Computed values

With GAM, we obtain for BaCdBiF (P4/nmm) an electron effective mass m* of 0.19 m0.

Calculations on Co₂PtNi₃ (Amm2) with PET-OMat-S (machine-learned potential) yield a lowest q = 0 optical phonon frequency ν_opt (minus sign if imaginary) of 84.33 cm^-1.

Calculations on the point defect V_{Mg}⁰ (next to 4 Ca and 4 La) in Ca₃Mg₄La (P4/mmm) (32-atom cell, from the pure elements) with HSE06 (remark: doubtful: it includes the strain energy of another functional's geometry) yield an energy of formation of 1.18 eV.

With vdW-DF3-opt2, we obtain for the point defect Cu_{Ir} in Zr₃Ir (C2) (1 in 8) a density of electronic states g(E) within roughly 0.4 eV on either side of the Fermi level of 1.176 states/eV per atom.

With LDA, we obtain for the point defect Fe_{Pd} in PdIn (Pm3̄m) (1 in 16) a density of electronic states g(E) within roughly 0.4 eV on either side of the Fermi level of 0.387 states/eV per atom, a spin polarization near E_F of -10.10 % and a largest local magnetic moment (spin contribution) of 2.258 μB.

With r2SCAN+rVV10, we obtain for the point defect Br_{Te} (site 5 of 10) in Ta₄WTe₁₀ (Cm) (1 in 30) a cell parameter a of 6.318 Å, a b-axis length of 3.648 Å, a lattice parameter c of 35.02 Å, an average distance from the dopant site to its 3 nearest neighbors of 2.690 Å and a lattice volume change on a per-atom basis of -0.441 %.

Calculations on the point defect Te_{Sb} (next to 4 In) in In₅AlP₃Sb₃ (Cm) (1 in 9) with r2SCAN+D3(BJ) (remark: doubtful) yield a substitutional energy of -0.03 eV.

With r2SCAN, we obtain for ZrNbGa (I4/mmm) a calculated band gap E_g of 0.00 eV.